Calculated properties

formula & symmetry & theory & result \\
\hline
tetragonal GeO$_{4}$Sr$_{2}$ & I4/mmm, no. 139 & SevenNet-0 (machine-learned potential) & Voigt–Reuss–Hill shear modulus 63.09 GPa; VRH Young's modulus 159.1 GPa; Poisson's ratio from the Hill-averaged bulk and shear moduli 0.261; aggregate compressional wave velocity V$_{P}$ 5.968 km s⁻¹; aggregate shear-wave velocity V$_{S}$ 3.393 km s⁻¹; elastic Debye temperature θ$_{D}$ 471.6 K \\
orthorhombic Cr$_{5}$Fe$_{3}$ & Cmmm, no. 65 & MACE-MPA-0 (machine-learned potential) & Voigt–Reuss–Hill shear modulus 102.2 GPa; VRH Young's modulus 256.2 GPa; Poisson's ratio from the Hill-averaged bulk and shear moduli 0.253; aggregate compressional wave velocity V$_{P}$ 6.363 km s⁻¹; aggregate shear-wave velocity V$_{S}$ 3.660 km s⁻¹; elastic Debye temperature θ$_{D}$ 534.2 K \\
tetragonal As$_{4}$In$_{2}$SnZn & I$\bar{4}$2m, no. 121 & DFT (PBEsol) & Voigt–Reuss–Hill shear modulus 28.69 GPa; VRH Young's modulus 73.94 GPa; elastic constant C$_{11}$ 82.80 GPa; elastic constant C$_{12}$ 45.73 GPa; elastic constant C$_{13}$ 45.82 GPa; elastic constant C$_{33}$ 84.65 GPa \\
monoclinic Cu$_{3}$MgS$_{2}$SeTe & Pm, no. 6 & PET-OMat-S (machine-learned potential) & Voigt–Reuss–Hill shear modulus 10.07 GPa; VRH Young's modulus 28.64 GPa; Poisson's ratio from the Hill-averaged bulk and shear moduli 0.422; aggregate compressional wave velocity V$_{P}$ 3.996 km s⁻¹; aggregate shear-wave velocity V$_{S}$ 1.465 km s⁻¹; elastic Debye temperature θ$_{D}$ 178.1 K \\